Calculated properties

According to GGA-PBEsol, Au substituting for Si in MgCu2SiSe4 in Pmn21 (1 in 4) has a substitution energy of 2.36 eV.
At the HSE level, a F-for-O substitution (F_O) (next to 1 Cu and 2 W) in CuGaW2O8 in C2/c (1 in 32) (remark: doubtful: it includes the strain energy of another functional's geometry) shows a substitution energy of 0.23 eV.
According to GGA-PBEsol, P substituting for Sb (next to 4 Al) in In2Al3As3Sb2 in Imm2 (1 in 10) has a substitution energy of -0.78 eV.
At the MACE-MPA-0 (machine-learned potential) level, a Mg-for-Bi substitution (Mg_Bi) (site 1 of 2) in GeBi4Te7 in P-3m1 (1 in 12) (remark: doubtful: it includes the strain energy of another functional's geometry) shows a substitution energy of -0.77 eV.
According to PET-MAD-S 1.6 (machine-learned potential), Sb substituting for Se (next to 1 Pt and 2 Ti) in TiPtS2Se2 in Pm (1 in 8) (remark: doubtful: it includes the strain energy of another functional's geometry) has a substitution energy of 1.19 eV.
At the HSE level, Na substituting for Ba (site 1 of 2) in KBa2TlI6 in R3 (1 in 8) shows a substitution energy of 4.05 eV.
According to SOGGA, Au substituting for Zn (5-fold site) in CaPdZn2Ge in C2 (1 in 10) (remark: doubtful: it includes the strain energy of another functional's geometry) has a substitution energy of -0.40 eV.
According to PET-OMat-S (machine-learned potential), a W-for-Zr substitution (W_Zr) (site 1 of 2) in ScHfZr6 in P-6m2 (1 in 18) has a substitution energy of 1.28 eV.
According to GGA-PBEsol, Y substituting for Er in ErAuCu4 in F-43m (1 in 4) has a substitution energy of -0.19 eV.
According to HSE06+D3(BJ), Pb substituting for As (3-fold site) in As4Se3 in R-3m (1 in 28) (remark: doubtful: it includes the strain energy of another functional's geometry) has a substitution energy of 0.26 eV.
At the GGA-PBEsol level, a Cu-for-Ni substitution (Cu_Ni) in Mg2Ni3As in R-3m (1 in 12) shows a substitution energy of 0.51 eV.
According to PET-OMat-S (machine-learned potential), a Te-for-Se substitution (Te_Se) in Tl3VSe4 in I-43m (1 in 16) has a substitution energy of 0.50 eV.